LAK run on BiNaO3 in #12 (remark: doubtful: it includes the strain energy of another functional's geometry) finished: energy of formation = -1.28 eV/atom